At the optB88-vdW level, the (11-20) surface of CdSn2As2 [R-3m] (8.1 Å film) (remark: doubtful: it includes the strain energy of another functional's geometry) shows a surface energy of 0.6 J/m2.
At the PET-OMat-S (machine-learned potential) level, the tetragonal BaRhB (100) surface [P4/nmm] (slab thickness = 9.7 Å) shows a surface energy of 0.7 J/m2.